Calculated properties

According to r²SCAN with semicore states, an O atom (bonded to 3 Ga at 1.81 to 2.23 Å) in a-Ga2O3 (defect-free quenched configuration #3) (remark: such values missed their lab check; a learned potential made the glass) has a ¹⁷O quadrupole coupling constant (C_Q) of 4.20 MHz. According to r2SCAN meta-GGA, an O atom (bonded to 1 In, 1 Ga and 2 Zn; to 1 In, 1 Ga and 1 Zn without the defect; 2.86 Å from the defect) at interstitial H (charge -1; as H on metal; nearest metals Zn at 1.7 Å, In at 2.0 Å, Ga at 2.5 Å, Zn at 3.0 Å and In at 3.1 Å) in amorphous mixed oxide of indium, gallium and zinc in the atomic proportions 4:2:3 (remark: such values missed their lab check; a learned potential made the glass; usually not the lowest form at this charge; includes a lasting rearrangement of the glass) has a ¹⁷O quadrupole coupling constant (C_Q) of -2.04 MHz and an EFG asymmetry parameter η of 0.52. At the r²SCAN with semicore states level, an O atom (bonded to 2 Ga and 1 Zn at 1.82 to 2.05 Å) in amorphous mixed oxide of indium, gallium and zinc in the atomic proportions 5:1:3 (defect-free quenched configuration #2) (remark: such values missed their lab check; a learned potential made the glass) shows a ¹⁷O quadrupole coupling constant (C_Q) of 5.74 MHz. According to LAK on r²SCAN geometries, an O atom (of a hydroxyl; neighbours In at 2.13 Å (which has 6 O), In at 2.13 Å (5 O); H at 0.972 Å; 0.97 Å from the defect) at interstitial H (charge +1; as a hydroxyl; nearest metals In at 2.6 Å, In at 2.7 Å, Zn at 2.8 Å, Zn at 3.0 Å and In at 3.1 Å) in low-density amorphous InGaZnO4 (5.53 g/cm³) (remark: such values missed their lab check; a learned potential made the glass) has a ¹⁷O quadrupole coupling constant (C_Q) of -6.86 MHz and an EFG asymmetry parameter η of 0.74. According to r2SCAN meta-GGA, an O atom (bonded to 2 Ga and 1 Zn at 1.83 to 2.07 Å) in non-crystalline Ga-Zn oxide of metal composition Ga:Zn = 5:1 (defect-free quenched configuration #2) (remark: such values missed their lab check; a learned potential made the glass) has a ¹⁷O quadrupole coupling constant (C_Q) of 5.04 MHz and an EFG asymmetry parameter η of 0.15. At the r2SCAN meta-GGA level, an O atom (bonded to 2 In and 1 Ga; 3.99 Å from the defect) at an O vacancy holding one H (charge -1; as H on metal; the missing O was bonded to 1 In and 2 Ga; nearest metals Ga at 1.4 Å, In at 1.9 Å, Ga at 2.1 Å, In at 3.4 Å and Ga at 3.5 Å) in amorphous mixed oxide of indium, gallium and zinc in the atomic proportions 1:4:1 (remark: such values missed their lab check; a learned potential made the glass; metals trap two of the electrons, and in HSE06 such forms are almost never as stable as charge +1) shows a ¹⁷O quadrupole coupling constant (C_Q) of 4.52 MHz and an EFG asymmetry parameter η of 0.73. At the LAK on r²SCAN geometries level, an O atom (bonded to 1 Ga and 3 Zn; 3.85 Å from the defect) at an O vacancy (charge 0; the missing O was bonded to 1 Ga and 2 Zn; nearest metals Ga at 1.6 Å, Zn at 1.7 Å, Zn at 2.4 Å, Zn at 2.8 Å and Zn at 2.8 Å) in non-crystalline Ga-Zn oxide of metal composition Ga:Zn = 1:5 (remark: such values missed their lab check; a learned potential made the glass) shows a ¹⁷O quadrupole coupling constant (C_Q) of -2.87 MHz. According to r2SCAN meta-GGA, an O atom (bonded to 2 In and 1 Zn; 3.19 Å from the defect) at an O vacancy holding one H (charge +1; as H on metal; the missing O was bonded to 3 In; nearest metals In at 2.0 Å, In at 2.1 Å, In at 2.8 Å, In at 3.3 Å and In at 3.7 Å) in non-crystalline In-Zn oxide of metal composition In:Zn = 2:1 (remark: such values missed their lab check; a learned potential made the glass) has a ¹⁷O quadrupole coupling constant (C_Q) of 5.18 MHz and an EFG asymmetry parameter η of 0.56. According to r2SCAN meta-GGA, an O atom (neighbours Zn at 1.90 Å (which has 4 O), Ga at 1.98 Å (5 O), In at 2.16 Å (5 O), In at 2.26 Å (5 O); 2.76 Å from the defect) at an O vacancy holding one H (charge -1; as H on metal; the missing O was bonded to 2 In and 1 Ga; nearest metals Ga at 1.6 Å, In at 1.9 Å, In at 2.3 Å, In at 3.2 Å and Zn at 3.3 Å) in amorphous mixed oxide of indium, gallium and zinc in the atomic proportions 1:2:1 (remark: such values missed their lab check; a learned potential made the glass; metals trap two of the electrons, and in HSE06 such forms are almost never as stable as charge +1) has a ¹⁷O quadrupole coupling constant (C_Q) of -2.06 MHz and an EFG asymmetry parameter η of 0.47. At the LAK on r²SCAN geometries level, an O atom (bonded to 3 In; 2.35 Å from the defect) at an O vacancy holding two H (charge 0; as two H on metals; the missing O was bonded to 4 In; nearest metals In at 2.2 Å, In at 2.2 Å, In at 2.2 Å, In at 2.3 Å and In at 3.7 Å) in amorphous mixed oxide of indium, gallium and zinc in the atomic proportions 4:1:1 (remark: such values missed their lab check; a learned potential made the glass; includes a lasting rearrangement of the glass) shows a ¹⁷O quadrupole coupling constant (C_Q) of 5.57 MHz. According to LAK on r²SCAN geometries, an O atom (bonded to 3 In and 1 Zn; 2.84 Å from the defect) at interstitial H (charge -1; as H on metal; nearest metals In at 1.9 Å, In at 2.3 Å, Zn at 2.6 Å, Zn at 2.9 Å and In at 3.2 Å) in non-crystalline In-Zn oxide of metal composition In:Zn = 5:1 (remark: such values missed their lab check; a learned potential made the glass; usually not the lowest form at this charge) has a ¹⁷O quadrupole coupling constant (C_Q) of -2.37 MHz. At the r2SCAN meta-GGA level, an O atom (bonded to 2 In and 1 Zn; 3.20 Å from the defect) at an O vacancy (charge 0; the missing O was bonded to 4 In; nearest metals In at 1.7 Å, In at 2.1 Å, In at 2.2 Å, In at 2.4 Å and Ga at 3.4 Å) in amorphous mixed oxide of indium, gallium and zinc in the atomic proportions 3:1:2 (remark: such values missed their lab check; a learned potential made the glass; includes a lasting rearrangement of the glass) shows a ¹⁷O quadrupole coupling constant (C_Q) of 5.67 MHz and an EFG asymmetry parameter η of 0.45. According to LAK on r²SCAN geometries, an O atom (bonded to 2 Ga and 2 Zn; 2.97 Å from the defect) at an O vacancy holding one H (charge +1; as H on metal; the missing O was bonded to 1 In, 1 Ga and 2 Zn; nearest metals Ga at 1.8 Å, Zn at 1.9 Å, In at 2.4 Å, Zn at 2.6 Å and Ga at 3.6 Å) in amorphous mixed oxide of indium, gallium and zinc in the atomic proportions 1:3:2 (remark: such values missed their lab check; a learned potential made the glass) has a ¹⁷O quadrupole coupling constant (C_Q) of -2.51 MHz. According to r2SCAN meta-GGA, an O atom (bonded to 2 In and 2 Zn; 2.92 Å from the defect) at interstitial H (charge -1; as a hydroxyl; nearest metals Zn at 2.4 Å, Zn at 2.4 Å, Zn at 2.5 Å, Ga at 2.8 Å and In at 3.0 Å) in amorphous mixed oxide of indium, gallium and zinc in the atomic proportions 1:1:2 (remark: such values missed their lab check; a learned potential made the glass; it may ionize in a larger cell; metals trap two of the electrons, and in HSE06 such forms are almost never as stable as charge +1) has a ¹⁷O quadrupole coupling constant (C_Q) of 2.84 MHz and an EFG asymmetry parameter η of 0.42. According to r²SCAN with semicore states, an O atom (bonded to 2 In, 1 Ga and 1 Zn at 1.87 to 2.22 Å) in amorphous mixed oxide of indium, gallium and zinc in the atomic proportions 2:1:3 (defect-free quenched configuration #1) (remark: such values missed their lab check; a learned potential made the glass) has a ¹⁷O quadrupole coupling constant (C_Q) of -2.66 MHz. According to r²SCAN with semicore states, an O atom (bonded to 2 In and 1 Ga at 1.90 to 2.11 Å) in amorphous mixed oxide of indium, gallium and zinc in the atomic proportions 2:1:2 (defect-free quenched configuration #2) (remark: such values missed their lab check; a learned potential made the glass) has a ¹⁷O quadrupole coupling constant (C_Q) of 5.13 MHz. According to HSE06 on r²SCAN geometries, an O atom (bonded to 1 Ga and 3 Zn; 2.85 Å from the defect) at interstitial H (charge -1; as a hydroxyl; nearest metals Ga at 2.3 Å, Zn at 2.5 Å, Zn at 2.8 Å, Zn at 2.9 Å and Zn at 3.0 Å) in non-crystalline Ga-Zn oxide of metal composition Ga:Zn = 1:1 (remark: such values missed their lab check; a learned potential made the glass; metals trap two of the electrons, and in HSE06 such forms are almost never as stable as charge +1; includes a lasting rearrangement of the glass) has a ¹⁷O quadrupole coupling constant (C_Q) of -3.51 MHz. At the r2SCAN meta-GGA level, an O atom (bonded to 1 Ga and 3 Zn; 3.89 Å from the defect) at an O vacancy holding two H (charge 0; as two H on metals; the missing O was bonded to 1 In, 1 Ga and 1 Zn; nearest metals Ga at 2.2 Å, Zn at 2.2 Å, In at 2.3 Å, Zn at 3.3 Å and Zn at 3.5 Å) in amorphous mixed oxide of indium, gallium and zinc in the atomic proportions 1:3:6 (remark: such values missed their lab check; a learned potential made the glass) shows a ¹⁷O quadrupole coupling constant (C_Q) of -2.50 MHz and an EFG asymmetry parameter η of 0.81. According to r2SCAN meta-GGA, an O atom (bonded to 2 In and 1 Ga; 3.00 Å from the defect) at interstitial H (charge +1; as a hydroxyl; nearest metals Ga at 2.4 Å, Zn at 2.8 Å, In at 2.8 Å, In at 3.4 Å and In at 3.5 Å) in amorphous mixed oxide of indium, gallium and zinc in the atomic proportions 2:3:1 (remark: such values missed their lab check; a learned potential made the glass) has a ¹⁷O quadrupole coupling constant (C_Q) of -3.95 MHz and an EFG asymmetry parameter η of 0.83. According to HSE06 on r²SCAN geometries, an O atom (bonded to 3 In and 1 Ga at 1.89 to 2.45 Å) in amorphous mixed oxide of indium, gallium and zinc in the atomic proportions 2:1:1 (defect-free quenched configuration #6) (remark: such values missed their lab check; a learned potential made the glass) has a ¹⁷O quadrupole coupling constant (C_Q) of 2.77 MHz. According to r2SCAN meta-GGA, an O atom (bonded to 4 In at 2.12 to 2.42 Å) in a-In2O3 (defect-free quenched configuration #3) (remark: such values missed their lab check; a learned potential made the glass; the sign means little, as η is near 1) has a ¹⁷O quadrupole coupling constant (C_Q) of -2.17 MHz and an EFG asymmetry parameter η of 0.97. According to HSE06 on r²SCAN geometries, an O atom (bonded to 3 In at 2.05 to 2.08 Å) in non-crystalline In-Ga oxide of metal composition In:Ga = 3:1 (defect-free quenched configuration #3) (remark: such values missed their lab check; a learned potential made the glass) has a ¹⁷O quadrupole coupling constant (C_Q) of 5.42 MHz. According to r2SCAN meta-GGA, an O atom (bonded to 2 In and 2 Zn; 3.83 Å from the defect) at interstitial H (charge -1; as a hydroxyl; nearest metals Zn at 2.4 Å, Ga at 2.5 Å, Zn at 2.6 Å, In at 2.8 Å and In at 3.0 Å) in amorphous mixed oxide of indium, gallium and zinc in the atomic proportions 5:1:6 (remark: such values missed their lab check; a learned potential made the glass; it may ionize in a larger cell; metals trap two of the electrons, and in HSE06 such forms are almost never as stable as charge +1) has a ¹⁷O quadrupole coupling constant (C_Q) of 2.08 MHz and an EFG asymmetry parameter η of 0.25. According to r²SCAN with semicore states, an O atom (bonded to 1 In and 3 Zn at 1.99 to 2.15 Å) in non-crystalline In-Zn oxide of metal composition In:Zn = 1:2 (defect-free quenched configuration #2) (remark: such values missed their lab check; a learned potential made the glass) has a ¹⁷O quadrupole coupling constant (C_Q) of 2.86 MHz. At the r2SCAN meta-GGA level, an O atom (bonded to 1 In and 3 Ga; 2.64 Å from the defect) at an O vacancy holding one H (charge -1; as H on metal; the missing O was bonded to 1 In and 3 Ga; nearest metals In at 2.0 Å, Ga at 2.1 Å, Ga at 2.2 Å, Ga at 2.4 Å and Ga at 3.2 Å) in non-crystalline In-Ga oxide of metal composition In:Ga = 1:2 (remark: such values missed their lab check; a learned potential made the glass; metals trap two of the electrons, and in HSE06 such forms are almost never as stable as charge +1) shows a ¹⁷O quadrupole coupling constant (C_Q) of 4.03 MHz and an EFG asymmetry parameter η of 0.49. At the HSE06 on r²SCAN geometries level, an O atom (bonded to 3 In and 1 Zn at 2.01 to 2.27 Å) in amorphous In-Ga-Zn oxide (In:Ga:Zn = 3:1:1) (defect-free, quenched sample 2) (remark: such values missed their lab check; a learned potential made the glass) shows a ¹⁷O quadrupole coupling constant (C_Q) of -1.61 MHz. At the r2SCAN meta-GGA level, an O atom (bonded to 1 In, 1 Ga and 1 Zn; 2.72 Å from the defect) at interstitial H (charge -1; as H on metal; nearest metals Zn at 1.6 Å, Zn at 1.7 Å, Zn at 2.9 Å, Ga at 3.2 Å and In at 3.5 Å) in amorphous mixed oxide of indium, gallium and zinc in the atomic proportions 1:1:4 (remark: such values missed their lab check; a learned potential made the glass; usually not the lowest form at this charge; includes a lasting rearrangement of the glass; the sign means little, as η is near 1) shows a ¹⁷O quadrupole coupling constant (C_Q) of 4.78 MHz and an EFG asymmetry parameter η of 0.96. According to r2SCAN meta-GGA, an O atom (bonded to 2 In and 1 Ga; 2.78 Å from the defect) at an O vacancy holding two H (charge +2; as one H on metal and a hydroxyl; the missing O was bonded to 3 In; nearest metals In at 1.8 Å, In at 2.3 Å, In at 2.3 Å, In at 3.2 Å and In at 3.6 Å) in amorphous mixed oxide of indium, gallium and zinc in the atomic proportions 10:1:1 (remark: such values missed their lab check; a learned potential made the glass) has a ¹⁷O quadrupole coupling constant (C_Q) of 5.71 MHz and an EFG asymmetry parameter η of 0.56. According to r2SCAN meta-GGA, an O atom (bonded to 2 In and 1 Zn at 1.89 to 2.12 Å) in amorphous mixed oxide of indium, gallium and zinc in the atomic proportions 2:2:1 (defect-free quenched configuration #3) (remark: such values missed their lab check; a learned potential made the glass) has a ¹⁷O quadrupole coupling constant (C_Q) of 5.00 MHz and an EFG asymmetry parameter η of 0.42. According to r2SCAN meta-GGA, an O atom (bonded to 1 In, 2 Ga and 1 Zn; 3.14 Å from the defect) at an O vacancy holding two H (charge +2; as one H on metal and a hydroxyl; the missing O was bonded to 2 In and 1 Zn; nearest metals In at 1.9 Å, Zn at 2.3 Å, In at 2.6 Å, Ga at 2.9 Å and Ga at 3.3 Å) in amorphous mixed oxide of indium, gallium and zinc in the atomic proportions 3:2:1 (remark: such values missed their lab check; a learned potential made the glass) has a ¹⁷O quadrupole coupling constant (C_Q) of -2.65 MHz and an EFG asymmetry parameter η of 0.88.